DFT results

1. GeS in F4̄3m: GGA-PBEsol (remark: doubtful: it includes the strain energy of another functional's geometry) E_form 0.07 eV/atom [experiment: GeS (Pnma): formation enthalpy = -69 kJ/mol, or -0.358 eV/atom (298 K)]